Calculated properties

[r2SCAN+rVV10] hydroxylated α-cristobalite SiO2(101) (single silanols, 4.9 OH/nm²), band of the bend of OH bonded to Si (mixed with the motion of the slab's own bonds; the lower in wavenumber of 2 such; one mode per cell) at the reacting site after the step O-HfBr3* + NH3 → O-HfBr2(NH2)* + HBr (earlier: HfBr4 binds at O-H and loses Br as HBr), 1.6 nm² surface cell (remark: the product may have lower forms; less sure, as it couples to atoms that were held): relative contribution of the named vibration to the band = 71 %